Formula	Symmetry	System	Functional	Remark	Result
cubic Nb$_{6}$TeS	Pm$\bar{3}$	-	AM05	-	volume per atom 16.8 A^3/atom
orthorhombic Sr$_{2}$IrGe(0 1 0) surface	Amm2	film 11.8 angstroms in thickness	HSE	-	near-Fermi-level density of states (DOS, window half-width ≈ 0.2 eV) 0.483 states/eV per atom
monoclinic Ti$_{3}$NbC$_{2}$N$_{2}$	Pm	neutral titanium vacancy (V$_{Ti}$) (site 2 of 4), 32-atom cell, chemical potentials of the pure elements	BLYP	doubtful: it includes the strain energy of another functional's geometry	E$_{f}$ 3.57 eV
tetragonal LaZn$_{2}$Al$_{2}$	I4/mmm	neutral zinc-on-lanthanum antisite (Zn$_{La}$), supercell size: 25 atoms	GGA-PBEsol	-	average outward movement of the atoms coordinating the defect site -0.002 Å; maximum host-atom displacement Δr$_{max}$ 0.056 Å
hexagonal NiNbP$_{2}$(10$\bar{1}$0) surface	P6$_{3}$/mmc	film 11.6 angstroms in thickness	vdW-DF2	-	near-Fermi-level density of states (DOS, window half-width ≈ 0.2 eV) 0.549 states/eV per atom
hexagonal Sr$_{3}$RhIn$_{3}$Sn$_{2}$	P$\bar{6}$2m	-	SevenNet-l3i5 (machine-learned potential)	-	lowest zone-center optical phonon frequency (negative if imaginary) -47.82 cm^-1
trigonal TiNb$_{2}$Ru$_{3}$(11$\bar{2}$0) surface	P$\bar{3}$m1	film 6.6 angstroms in thickness	SevenNet-l3i5 (machine-learned potential)	-	surface energy γ 1.58 J/m^2
orthorhombic Hf$_{6}$CN$_{5}$(0 1 0) surface	Cmmm	film 20.4 angstroms in thickness	r2SCAN+rVV10+SOC	doubtful: it includes the strain energy of another functional's geometry	surface energy γ 1.81 J/m^2
TaNb2W4Mo	Pmmm	neutral W-on-Nb antisite, 32-atom cell, from the pure elements	GGA-PBEsol	-	E$_{f}$ 0.01 eV
Ni2InSn2	Pmmn	(100) surface, 6.6 Å film	r²SCAN	-	WF 4.51 eV
MnRhAs	P63mc	(11-20) surface, 8.1 Å film	HSE	doubtful: it includes the strain energy of another functional's geometry	surface energy γ 1.12 J/m^2
monoclinic Zr$_{6}$C$_{3}$N$_{2}$	C2/m	-	GGA-PBEsol	-	bulk modulus B 209 GPa